Calculated properties

crystal; symmetry; system; method; remark; result
monoclinic CaO6Sc4; C2/m; -; DFT (r2SCAN); -; "modulus of rigidity 96 GPa; elastic modulus 237 GPa"
trigonal HfTe2Tl; P-3m1; (10-13) surface; DFT (r2SCAN); -; surface energy 0.32 J m-2
tetragonal CaRh3Zr2; P4/mmm; -; phonons alone in r2SCAN, at 300 K; -; "r2SCAN electron mean free path at 300 K, including any spin-orbit correction 10.5 nm; intrinsic (phonon-limited) resistivity ρ_e-ph at T = 300 K (r²SCAN plus SOC correction, if any) 16.29 uOhm cm"
pyrochlore Lu2O7Ti2; -; -; r2SCAN, of the electrons alone, at long wavelengths; -; "birefringence 0.000; index of refraction (n) 2.340"
trigonal HfSe6Zr2; P-3m1; -; HSE06+D3; -; "highest zone-centre vibrational wavenumber from HSE06, excluding the LO shift 284 cm⁻¹; HSE06 IR intensity ratio I_max/ΣI 65 %; IR intensity of the strongest mode (HSE06) 3013 km/mol per formula unit; HSE06 total integrated infrared absorption intensity per unit volume 21.83 km/mol per Å³; ν (strongest IR line, HSE06) 126 cm⁻¹"
orthorhombic AsGaSc2; Cmcm; -; r2SCAN, for the best-conducting or the mean polarisation; above a zero of ε1 at 1.11 eV that is too damped to count; E_pl of the lowest plasmon mode (best-conducting or average polarization) 16.03 eV
monoclinic La2O5Zr; C2/c; non-spin-polarized; DFT (r2SCAN); -; atomic volume 15.3 A^3/atom
orthorhombic Hf3MgN; Cmcm; -; DFT (r2SCAN); -; ΔH_f -0.74 eV/atom
orthorhombic B4Ru5Sc2; Pbam; -; DFT (r2SCAN); -; "modulus of rigidity 143 GPa; elastic modulus 362 GPa"
monoclinic AgGaTe3Zn; Cm; -; r2SCAN+rVV10; -; "mass per unit volume 5.87 g/cm³; ΔE vs. competing phases 17 meV per atom; cohesion energy 2.93 eV/atom"
orthorhombic IrNiZr; Imma; -; r2SCAN, from the Fermi surface; -; directionally averaged Drude plasma energy 3.83 eV
tetragonal Al2GeSe; I-42d; -; DFT (r2SCAN); -; "r2SCAN phonon thermal conductivity in the a direction at 300 K from Boltzmann transport theory 22.82 W/mK; lattice thermal conductivity along the b axis at 300 K (BTE, r2SCAN) 22.82 W/mK; κ_L along c at 300 K (r2SCAN-BTE) 21.59 W/mK; r2SCAN BTE mean free path Λ_50 at 50% thermal conductivity accumulation at 300 K 225.9 nm; direction-averaged phonon thermal conductivity of the isotopically pure crystal at 300 K from the Boltzmann transport equation with r2SCAN 23.84 W/mK; four-phonon scattering fraction for heat-carrying modes at 300 K from the Boltzmann transport equation with r2SCAN 9.4 %"